lanthanum sodium oxide LaNaO₂ (R3̄m), on the lattice of LaCuO2
functional: PBE
mean nearest-neighbour distance: 2.074 Å
mean bond length between the Na site and its 2 nearest neighbours: 1.967 Å

TiNbO4 (Pca21), -3.6% biaxial strain in the (100) plane, other dimensions held
functional: PBE
mean nearest-neighbour distance: 1.925 Å
smallest first-neighbour distance of titanium: 1.898 Å
longest Ti bond length in the first coordination shell: 2.090 Å